Tl4RuO4 (C2/m, No. 12) by rSCAN => net magnetization 0.2 μB/atom
MnCo2Mg3 (P4/mmm, No. 123), fixed MnCo2Tl3 cell by HSE06 hybrid DFT => net magnetization 1.4 μB/atom
HfFe4Zr (F-43m, No. 216) by DFT-LDA => net magnetization 0.5 μB/atom
NiVO4 (P2/c, No. 13), fixed FeVO4 cell by r2SCAN meta-GGA => net magnetization 0.2 μB/atom
CrCo3 (I4/mmm), -0.5% biaxial strain in the (001) plane by DFT (PBEsol) (remark: doubtful) => net magnetization 0.4 μB/atom
MnPbTeO6 (P312, No. 149) by MS-B86bl (remark: not the ground state) => net magnetization 0.3 μB/atom
Co2PtCu8 (C2/m, No. 12) by r2SCAN meta-GGA => net magnetization 0.4 μB/atom
BaMn2Al2 (I4/mmm) by HSE12 => net magnetization 0.0 μB/atom